La3NPSb (No. 11), (110) surface, 11.5-Å-thick slab / PBEsol / IP: 3.52 eV